Simulation summary

[r²SCAN+U] Li3NiFe4O8 (C2/m): largest local moment = 3.97 μB, net magnetization = 0.87 T, magnetic energy difference ΔE = E_other − EFM (lowest-energy other order) = -43 meV per magnetic atom
[r²SCAN] B2 DyZn (remark: 4f moments left out): largest local moment = 0.05 μB, net magnetization = 0.03 T, Fermi-level spin polarization magnitude = 7 %
[r²SCAN] Sc₇C₂Cl₁₀ (C2/m): largest local moment = 0.29 μB, net magnetization = 0.00 T, Fermi-level spin polarization magnitude = 0.00 %, magnetic energy difference ΔE = E_other − EFM (lowest-energy other order) = -32 meV per magnetic atom
[HSE] Cu₂SBr (I4̄2d): largest local moment = 0.27 μB, net magnetization = 0.14 T
[r²SCAN+U] Sr₂MnTiO₅ (Ima2): largest local moment = 3.93 μB, net magnetization = 0.00 T, magnetic energy difference ΔE = E_other − EFM (lowest-energy other order) = -40 meV per magnetic atom
[r²SCAN] β-USi₂: largest local moment = 2.14 μB, net magnetization = 0.00 T, Fermi-level spin polarization magnitude = 0.00 %, magnetic energy difference ΔE = E_other − EFM (lowest-energy other order) = -59 meV per magnetic atom
[r²SCAN] Ba5As3O (I4/mcm): largest local moment = 0.27 μB, net magnetization = 0.00 T, magnetic energy difference ΔE = E_other − EFM (lowest-energy other order) = -5 meV per magnetic atom
[r²SCAN+U] Cr2TiO5 (Cmcm): largest local moment = 2.40 μB, net magnetization = 0.79 T, magnetic energy difference ΔE = E_other − EFM (lowest-energy other order) = 4 meV per magnetic atom
[r²SCAN+rVV10] K₃TiSe₃ (P2₁/c) (remark: the magnetic order is undecided): largest local moment = 0.15 μB, net magnetization = 0.00 T, magnetic energy difference ΔE = E_other − EFM (lowest-energy other order) = 0.0 meV per magnetic atom
[r²SCAN] MnCoAl₂ (I4/mmm) (remark: the magnetic order is undecided): largest local moment = 3.12 μB, net magnetization = 0.00 T, Fermi-level spin polarization magnitude = 0.00 %, magnetic energy difference ΔE = E_other − EFM (lowest-energy other order) = -46 meV per magnetic atom
[r²SCAN] LiFeP (P4/nmm): largest local moment = 2.39 μB, net magnetization = 0.00 T, Fermi-level spin polarization magnitude = 0.00 %, magnetic energy difference ΔE = E_other − EFM (lowest-energy other order) = -165 meV per magnetic atom
[r²SCAN] ZrFe3Ge2 (P63/mmc): largest local moment = 2.82 μB, net magnetization = 0.00 T, Fermi-level spin polarization magnitude = 0.00 %, magnetic energy difference ΔE = E_other − EFM (lowest-energy other order) = -52 meV per magnetic atom
[r²SCAN+U] Cu₂NiO₃ (Pmmn): largest local moment = 1.66 μB, net magnetization = 0.00 T, magnetic energy difference ΔE = E_other − EFM (lowest-energy other order) = -81 meV per magnetic atom
[r²SCAN] Sc₂Zr (C2/m) (remark: the magnetic order is undecided): largest local moment = 0.23 μB, net magnetization = 0.10 T, Fermi-level spin polarization magnitude = 29 %, magnetic energy difference ΔE = E_other − EFM (lowest-energy other order) = 2 meV per magnetic atom
[r²SCAN] Ac₆NpO₁₂ (R3̄) (remark: the magnetic order is undecided): largest local moment = 1.05 μB, net magnetization = 0.03 T, magnetic energy difference ΔE = E_other − EFM (lowest-energy other order) = 0.0 meV per magnetic atom
[r²SCAN] TiTa₄Nb₄ (I4/mmm): largest local moment = 0.61 μB, net magnetization = 0.00 T, Fermi-level spin polarization magnitude = 0.00 %, magnetic energy difference ΔE = E_other − EFM (lowest-energy other order) = -12 meV per magnetic atom